Calculated properties

Formula  System  Method  Shortest central atom–ligand distance d(Nb–S) [Å]  Longest center-to-ligand Nb–S distance [Å]  S-Nb-S bond angle (min.) [deg]  ∠(S–Nb–S)_max [deg]
gaseous Nb(SH)5⁻  doublet, anion of: pentakis(sulfanyl)niobium  ωB97X-D3(BJ)  2.393  2.440  86  164